DFT results

r²SCAN run on Cr₃RbS₅ (space group C2/m) finished: Rb root mean square displacement (1D RMSD) at 298 K = 0.125 Å, Cr root mean square displacement (1D RMSD) at 298 K = 0.075 Å, S root mean square displacement (1D RMSD) at 298 K = 0.080 Å